Calculated properties

OFR2 predicts that the Pd-Sn compound Pd₅Sn in Pmmn, orthorhombic has a mean atomic volume of 15.3 Å³ per atom.